1. AlN(0001) slab with three F adatoms per four first-layer Al atoms, surface Al atom (bonded to 3 N, and to C of the adsorbate; 1.9 Å below the adsorbate-free surface's top heavy atom) beside intact adsorbed SiMe3(NMe2), areal coverage of 1.00 per square nanometer: r2SCAN ΔSCF on r2SCAN+rVV10 geometries (remark: its lab check passed, but had no case like this; the slab has an unscreened polarization field; the slab's own field lowers the top's lines by roughly 0.55 eV against the substrate's; its calibration, in a metal, may not carry over; a bond of the surface opens) core-level Al 2p3/2 binding energy (from the vacuum level of the adsorbate-free surface, calibrated to one measured line) 80.35 eV
2. sapphire (aluminium oxide), C-C pair (C_Al–C_Al), charge +4, Ci symmetry, local vibrational mode: the highest of 6, shared by the defect's C and C: RPBE at r2SCAN's lattice (remark: its lab check passed, but had no case like this) harmonic wavenumber 1470 cm-1
3. gaseous ZnMe2(SMe2), name: (dimethyl sulfide)dimethylzinc: G0W0@ωB97X-D3(BJ)//ωB97X-D3(BJ) (remark: not checked against measurements) binding energy of occupied level 14 (counted from the highest, with levels of like energy grouped) 15.9 eV, binding energy of occupied level 15 (counted from the highest, with levels of like energy grouped) 20.1 eV, binding energy of occupied level 16 (counted from the highest, with levels of like energy grouped) 21.0 eV, binding energy of occupied level 17 (counted from the highest, with levels of like energy grouped) 21.2 eV, binding energy of occupied level 18 (counted from the highest, with levels of like energy grouped) 23.4 eV, binding energy of occupied level 19 (counted from the highest, with levels of like energy grouped) 25.6 eV
4. amorphous ternary oxide containing gallium and zinc in a mole ratio of 1 to 1, O atom (bonded to 2 Ga and 1 Zn; 3.75 Å from the defect) at an O vacancy (charge +2; the missing O was bonded to 1 Ga and 2 Zn; nearest metals Zn at 2.5 Å, Zn at 2.5 Å, Ga at 2.8 Å, Ga at 3.1 Å and Ga at 3.4 Å): LAK on r2SCAN geometries (remark: such values missed their lab check; a learned potential made the glass; includes a lasting rearrangement of the glass) quadrupole coupling C_Q of ¹⁷O 5.74 MHz
5. NH2/NH-terminated a-Si3N4, reconstructed, then dosed with HF at 3.4 nm⁻², recoil ejection of Si from the surface, kick along the outward normal to the Si atom and not to its ligands, which has 3 Si-N and 1 Si-F bonds to the surface or its ligands and lies 2.02 Å below the highest atom, 1.16 nm² cell at 0 K: RPBE on r2SCAN geometries (remark: not checked against measurements; a learned potential made the glass) frozen-atom removal energy (to take neutral Si far away with every atom frozen) 17.20 eV
6. HfO2 + 6.25 at.% Al + 6.25 at.% Nb (cation basis), orthorhombic Pbca, antipolar, epitaxially strained to the (001) plane of the polar phase at 0% biaxial strain, in its own lowest-energy orientation, single Hf28Al2Nb2O64 SQS: HSE06 on r2SCAN+rVV10 geometries (remark: not checked against measurements) calculated band gap (counting any defect levels) 4.6 eV
7. rutile stannic oxide, P substituting for O, net magnetization 1 μB (q = +4), 0 μB (q = +3): HISS (remark: it has rearranged away from the named sites; one charge is never the lowest (negative U); the same atoms are lower as another defect; an unsure charge correction; this method missed its lab check) transition level above valence band (+4/+3) 3.22 eV, transition level below conduction band (+4/+3) 0.83 eV
8. alpha-quartz SiO2 [P3221], Mg on Si's site next to interstitial Na, in its lowest form at each charge: HSE06 (remark: the supercell may bias an open shell's anisotropy; depends on the cell's size; not checked against measurements) transition level above the valence band top at a hydrostatic volume change of -1.5% (0/-1) 2.214 eV, transition level above the valence band top at a hydrostatic volume change of +1.5% (0/-1) 2.225 eV, transition level above the valence band top at +2% biaxial strain in the (001) plane (0/-1) 2.196 eV, transition level above the valence band top at -1% strain under uniaxial stress along [100] in the most favourable orientation (0/-1) 2.226 eV, transition level above the valence band top at +1% strain under uniaxial stress along [100] in the most favourable orientation (0/-1) 2.213 eV
9. SiH2Cl adsorbed on a MnP-type RhSi(011) slab (axes b < a < c), Si-terminated and precovered with 20.2 Rh per nm², A = 1.58 nm²: rev-vdW-DF2 (remark: a bond is so stretched that an adsorbate may be little more than its pieces; an adsorbed state may be short-lived) net Bader charge on the adsorbate 0.53 e, work function change on adsorption 0.11 eV, highest harmonic wavenumber of the adsorbate 1790 cm-1
10. Si(100)-(2×1):Cl with one Cl per dimer Si atom, one impact of a neutral 50 eV Ar atom, incident at 30° from the normal, on a line that passes 1.19 Å from Cl 1.9 Å above the top and 1.03 Å from Si 1.2 Å below the top, slab at 0 K, at the moment of the greatest force on the projectile: PBEsol on r2SCAN geometries (remark: not checked against measurements; one trajectory, not a mean) potential energy (relative to the slab at rest and the projectile far away) 11.63 eV
11. CF2 on the bare ruthenium (10-10) surface, coverage 1.09 per nm², reacted: split into CF (on Ru) and F (on Ru), 1 C-F bond opened: vdW-DF2 (remark: the same calculation in r2SCAN+rVV10 missed its lab check; other products may be lower) reactive adsorption energy from the gas (negative if exothermic) -3.57 eV
12. N dopant at the O site of amorphous In-Zn-O with cation ratio In:Zn = 1:5, site: O, original coordination: 2 Zn (2.08, 2.08 Å) + 2 In (2.20, 2.31 Å), Fermi level: CBM, reference states: ½N2 and ½O2: HSE06 (relaxed in HSE06) (remark: a learned potential made the glass; not checked against measurements, and a related check on crystals missed; one site in one model; includes a lasting rearrangement of the glass) formation energy (charge +1) 5.07 eV
13. hexagonal La2O3 [P-3m1], Si on La's site next to Zr on La's site, charge +1, spin 1/2, about Cs symmetry, nucleus: O with 1 Zr at 2.04 Å and 3 La at 2.42 to 2.47 Å, 2.04 Å from the atom with the most spin, mean of 2 alike: HSE06 (remark: this charge is never the stable one) isotropic ¹⁷O hyperfine coupling a -2.97 MHz, axial ¹⁷O hyperfine coupling b (A∥ = a + 2b) -4.53 MHz, quadrupole coupling eQVzz/h of ¹⁷O -0.57 MHz, field-gradient asymmetry η 0.35, net spin on the atom (in its Voronoi cell) 0.060 electrons, net p spin on the atom (in its PAW sphere) 0.014 electrons
14. Zr–O bond cleavage in Zr(OH)3-OZr(OH)3 (ZrO2 cluster model) by two HF molecules in aqueous solution, pathway with the new ligand coordinating to the metal first, 3 additional explicit waters, preformed etchant complex at 1 mol/L: ωB97M-V/C-PCM//B3LYP-D4 (remark: this method missed its lab check; includes the metal's uptake of water; the metal may hold too few waters; forms with a further bridge, which can be much lower, were left out) Gibbs energy of the fourth transition state relative to the separated reactants (2 H transfers, 25 °C) -167.4 kJ/mol, Gibbs energy of the fourth intermediate relative to the separated reactants (with the bond whole and a new group other than water on the metal, 25 °C) -172.8 kJ/mol, Gibbs energy of the fifth transition state relative to the separated reactants (Zr-O breaks, 25 °C) -165.4 kJ/mol, Gibbs energy of the product complex relative to the separated reactants (25 °C) -214.6 kJ/mol
15. a-InGaZnO (In:Ga:Zn = 2:1:2), Zn atom (bonded to 5 O; to 4 O without the defect; 3.03 Å from the defect) at an O vacancy with one H 3.5 Å away (charge -1; as H on metal; the missing O was bonded to 2 In and 1 Zn; the metals nearest to the vacant site are In at 1.6 Å, Zn at 1.7 Å, Zn at 1.8 Å, In at 3.6 Å and Zn at 4.0 Å): r2SCAN (remark: not checked against measurements; a learned potential made the glass; metals trap two of the electrons, and in HSE06 such forms are almost never as stable as charge +1; without the cell's charged background, about 0.2 eV higher per unit of positive charge; with the core hole its sign may differ) initial-state Zn 1s binding-energy shift (relative to its element's mean in the defect-free film) -0.05 eV, initial-state Zn 1s binding-energy shift (relative to the same atom without the defect) -0.31 eV
16. iridium (Ir) [No. 225], iodine atoms randomly occupying iridium lattice sites, 2.9 defects per 100 lattice sites: PBEsol typical distance from I to the nearest I 4.55 Å, typical distance from I to the nearest Ir 2.71 Å, typical distance from Ir to the nearest Ir 2.68 Å
17. baddeleyite (zirconium oxide), Y-Si pair (Y_Zr–Si_Zr), charge 0, spin 1/2, about C1 symmetry, nucleus: Zr with 7 O at 2.05 to 2.22 Å, 2.19 Å from the atom with the most spin: HSE06 (remark: a lower, rearranged state exists; the isotropic part is numerically unsure by about 3 MHz; the isotropic part lacks core polarization) principal ⁹¹Zr hyperfine value (smallest in size) 12.6 MHz, principal ⁹¹Zr hyperfine value (middle in size) 14.7 MHz, principal ⁹¹Zr hyperfine value (largest in size) 15.8 MHz
18. amorphous ternary oxide containing indium and gallium in a mole ratio of 1 to 5, O atom (bonded to 3 Ga; 2.93 Å from the defect) at an O vacancy holding one H (charge -1; as H on metal; the missing O was bonded to 3 Ga; nearest metals Ga at 2.0 Å, Ga at 2.2 Å, Ga at 2.2 Å, Ga at 3.4 Å and In at 3.5 Å): HSE06 on r2SCAN geometries (remark: such values missed their lab check; a learned potential made the glass; it may ionize in a larger cell; metals trap two of the electrons, and in HSE06 such forms are almost never as stable as charge +1) quadrupole coupling C_Q of ¹⁷O 6.58 MHz
19. isolated slab with 6 metal-atom layers built from bulk P21/c Hf0.5Zr0.5O2 in the (010) orientation, plane-by-plane Hf/Zr alternation, 1 × (3 O exchanged for 2 N) per surface, cell area 27 Å²: r2SCAN+rVV10 (remark: not checked against measurements) surface stress along the cell's 5.11 Å edge (positive if tensile) -5.45 N/m, surface stress perpendicular to the cell's 5.11 Å edge (positive if tensile) -2.82 N/m, magnitude of the shear surface stress along the cell's 5.11 Å edge 2.93 N/m
20. SiH3CH3* → SiH2CH3* + H* on tetragonal WSi2(112), Si-terminated, 4.8 CH3 nm⁻² precoverage, A = 1.24 nm²: rev-vdW-DF2 (remark: not checked against measurements; the surface itself rearranges) reaction energy (each species adsorbed separately) -0.34 eV
21. gaseous nPrOH, name: 1-propanol: binary-encounter-Bethe (BEB) theory on G0W0 levels//ωB97X-D3(BJ) (remark: not checked against measurements) electron energy at the peak of the ionization cross section 78 eV
22. lanthanum and tungsten co-doped tetragonal-phase Hf0.5Zr0.5O2 (P42/nmc), at 6.25% and 3.12% of cation sites, respectively, 0 GPa, Zr15Hf14La2WO64 quasirandom supercell, single configuration: HSE06 on r2SCAN+rVV10 geometries (remark: not checked against measurements) calculated band gap (counting any defect levels) 4.3 eV
23. HfO2(-111) (monoclinic, hydroxylated, terminal OH 2.3/nm², bridging OH 2.3/nm²), band of the Hf-O stretch of OH bonded to Al and Hf (one mode per cell) at the reacting site after the step O-H* + AlEt3 → O-AlEt2* + C2H6, simulation cell of 1.3 nm²: PBEsol (remark: not checked against measurements; the product may have lower forms) infrared intensity (per cell, field normal to the surface) 3.1 km/mol
24. pristine NiO(100) surface, reaction Ni* + 2 HCl(g) + pyridine(g) → Ni vacancy holding 2 H + NiCl2(py)(g) (py = pyridine) at a top Ni atom (originally bonded to 5 O), cell area 1.38 nm²: r2SCAN+rVV10 (remark: not checked against measurements) overall reaction energy per atom removed -0.79 eV
25. lone Sr atom on free-standing trigonal-prismatic (1H) monolayer MoS2 with two O replacing the stacked S pair of one column: RPBE on r2SCAN+rVV10 geometries (remark: not checked against measurements; may not be converged; assumes that the spin changes freely) barrier to pass through the sheet from where it lands 7.32 eV
26. the reactant complex of the gas-phase oxidative addition RhCp(CO) + H2S → RhHCp(SH)(CO), singlet: ωB97M-V//ωB97X-D3(BJ) (remark: not checked against measurements) enthalpy at 298 K relative to the separated reactants -125.3 kJ/mol
27. amorphous In-Ga-Zn oxide (In:Ga:Zn = 3:2:1), O atom (bonded to 4 In; 3.80 Å from the defect) at an O vacancy holding one H (charge -1; as H on metal; the missing O was bonded to 4 In; nearest metals In at 1.9 Å, In at 2.1 Å, In at 2.4 Å, In at 2.9 Å and Ga at 3.5 Å): r2SCAN (remark: such values missed their lab check; a learned potential made the glass; it may ionize in a larger cell; metals trap two of the electrons, and in HSE06 such forms are almost never as stable as charge +1) quadrupole coupling C_Q of ¹⁷O 3.20 MHz, field-gradient asymmetry η 0.75
28. OsAl [Pm-3m], free-standing 0.96 nm diameter [100] nanowire, 16 atoms per repeat, as Al8Os8: r2SCAN (remark: partly reconstructed from the ideal cut) density of states at the Fermi level 0.801 states/(eV atom)
29. the reaction CH3OH* → CH2OH* + H* on Mo(110) precovered with 3.6 PF3 per nm², 1.12 nm² cell: RPBE//rev-vdW-DF2 (remark: any barrier to entering the layer is left out) energy of the transition state relative to the gas-phase reactant 0.44 eV
30. N on Si's site near the interface of pseudomorphic Si0.75Ge0.25 on Si(001), 3.7 Å on the Si side of interface 1, site bonded to 4 Si atoms: HISS (remark: one site in one model; shallow levels aren't counted) stable charge with the Fermi level at the VBM of Si0.75Ge0.25 1 e, stable charge with the Fermi level at the CBM of Si0.75Ge0.25 -1 e
31. reaction Zr(CH3O)(MeCp)2(CH3)* → Zr(CH3O)(MeCp)(CH3)* + (MeCp)* on Al-terminated D023-ZrAl3(110): harmonic transition-state theory on r2SCAN+rVV10//rev-vdW-DF2 (remark: the same calculation in rev-vdW-DF2 missed its lab check on barriers; the saddle is mainly another motion than the bond's breaking) log10 of the forward rate constant in s⁻¹ (200 °C) 3.8, log10 of the forward rate constant in s⁻¹ (300 °C) 5.5, log10 of the forward rate constant in s⁻¹ (400 °C) 6.6, log10 of the backward rate constant in s⁻¹ (300 °C, per site at unit coverages) -2.7, log10 of the reaction probability per collision from the gas (300 °C) -2.7
32. Au_Si close to the Si4O5N2–Si(001) interface, distance from interface 1 into the Si: 3.4 Å: TASK (remark: one site in one model; shallow levels aren't counted) stable charge with the Fermi level at the VBM of Si 0.00 e, stable charge with the Fermi level at the CBM of Si -1 e